First-principles data

Cu2MgMn3O8 (space group R-3m) | DFT-PBE | density: 5.101 g/cm³ | mean distance to the nearest neighbour: 1.956 Å | lattice constant a: 5.842 Å | lattice constant c: 14.68 Å | mean distance from the Cu site to its 3 nearest neighbours: 1.996 Å
WSnS4 (space group I-4) | DFT-PBE | calculated band gap: 0.79 eV
Ti6InAlC2 (space group P4/mmm) | DFT-PBE | energy of formation: -0.60 eV per atom
PdCu4Al4Sn (space group Cm), +1.5% biaxial strain in the (001) plane | DFT-PBE (remark: doubtful: the k-mesh, or the interpolation on it, may be too coarse) | density of states within about 0.2 eV of the Fermi level: 0.244 states/eV per atom